With r2SCAN+rVV10, we obtain for Sc4Zr9S24 in Cm a net magnetization of 0.00 μB per atom.
With r2SCAN+rVV10, we obtain for Ba2PdTiO6 in No. 225 a net magnetization of 0.00 μB per atom.
With DFT-r2SCAN, we obtain for Heusler ScCu2In in No. 225 a net magnetization of 0.00 μB per atom.
Calculations on Ag2MgBe3Al2Te8 in P1 with r2SCAN+rVV10 yield a net magnetization of 0.00 μB per atom.
Calculations on Ta2MnAl3 in No. 166 with DFT-r2SCAN yield a net magnetization of 0.00 μB per atom.
Calculations on SrMgSbCl in R-3m with r2SCAN+rVV10 yield a net magnetization of 0.00 μB per atom.
With DFT-r2SCAN, we obtain for HfGe2 in No. 59 a net magnetization of 0.00 μB per atom.
Calculations on eta-carbide-type Hf4Ni2O with DFT-r2SCAN yield a net magnetization of 0.00 μB per atom.